Calculations on In2GaAlN4 (Pm) (shear strain of +1.8% between the [001] and [010] directions) with DFT (PBE) yield a mean NN distance of 1.989 Å, a smallest first-neighbour distance of nitrogen of 1.900 Å and a longest N–neighbour distance in the first coordination sphere of 2.206 Å.
Calculations on InGaAl2O6 (R3) with PBEsol+D3(BJ) yield a computed energy band gap of 3.1 eV.
Calculations on Nb2Zr2N3 (I4/mmm) (+3.6% strain applied along the [110] axis) with DFT (PBE) yield an a-axis lattice constant of 4.590 Å, a c of 8.705 Å, a density of 7.437 g/cc, a mean NN distance of 2.173 Å, a smallest first-neighbour distance of zirconium of 2.168 Å and a longest Zr–neighbour distance in the first coordination sphere of 2.295 Å.
With PET-OMat-S (machine-learned potential), we obtain for perovskite-type Mn4C (remark: without LO-TO splitting) a highest-frequency Γ mode without LO–TO splitting of 742 cm⁻¹.
Calculations on NiSi2 (Fm-3m) (-2.25% uniaxial strain along [110]) with DFT (PBEsol) yield a DOS near EF (about ±0.2 eV) of 0.298 states/eV per atom, a ⟨vF⟩ of 6.386 10⁵ m/s, an E_strain of 3.263 meV per atom and a uniaxial stress (+ tensile, − compressive) of -3.614 GPa.
Calculations on TaW (Cmmm) with DFT (PBE) yield a DOS near EF (about ±0.2 eV) of 0.765 states/eV per atom and a ⟨vF⟩ of 6.244 10⁵ m/s.
With DFT (PBE), we obtain for RuPt5GeSi5 (Pm) a volume of 15 Å^3/atom.
Calculations on Si9Ge3N16 (P1) (-1.5% biaxial strain in the (100) plane, other dimensions held) with DFT (PBE) yield a static dielectric constant ε0 of 9.
With AM05, we obtain for Hf3ZrO8 (Amm2) a computed energy band gap of 4.4 eV.
Calculations on Ru2GaP (P21) (-2% uniaxial strain along [001]) with MACE-MPA-0 (machine-learned potential) yield a volume of 14 Å^3/atom.
Calculations on ZnSnN2 (R-3m) (in the ZnGeN2 lattice) with r2SCAN meta-GGA (remark: doubtful) yield an orientationally averaged effective hole mass (harmonic average) of 0.453 m_e.
Calculations on Sn2GeAl5 (P3m1) with r2SCAN meta-GGA yield a volume of 23 Å^3/atom.